CsRbNi15In13Sb4 (space group R3m) was studied in r2SCAN+rVV10, where its theoretical density equals 7.78 g/cm3, its formation energy with respect to competing phases equals 35 meV atom⁻¹, its cohesive energy of the solid equals 3.80 eV atom⁻¹ and its DOS at the Fermi level equals 0.40 per eV per atom. Within r²SCAN, GaZnSr₂AsO₃ (space group P4/nmm, #129) is found to have an average volume per atom of 15.7 A^3/atom.